Simulation summary

Formula, System, Method, Remark, Quadrupole coupling C_Q of ¹⁷O [MHz]
low-density non-crystalline InGaZnO4 (mass density 5.53 g/cm³), "O atom (bonded to 1 In and 2 Ga; 2.97 Å from the defect) at interstitial H (charge +1; as a hydroxyl; nearest metals In at 2.6 Å, Zn at 2.7 Å, In at 2.8 Å, Ga at 3.0 Å and In at 3.1 Å)", HSE06 on r2SCAN geometries, such values missed their lab check; a learned potential made the glass, 6.21